Computed values

Calculations on tetragonal Ag2CdGeTe4 (I-42m) (temperature: 300) with r²SCAN+rVV10 yield a four-phonon scattering fraction for heat-carrying modes at 300 K from the Boltzmann transport equation with r2SCAN of 31.6 % and a phonon mean free path at 50% cumulative lattice thermal conductivity at 300 K (BTE, r2SCAN) of 12.2 nm.
Calculations on hexagonal CsMgH3 (P6_3/mmc) (temperature: 300) with r2SCAN meta-GGA yield a four-phonon scattering fraction for heat-carrying modes at 300 K from the Boltzmann transport equation with r2SCAN of 19.0 % and a phonon mean free path at 50% cumulative lattice thermal conductivity at 300 K (BTE, r2SCAN) of 36.1 nm.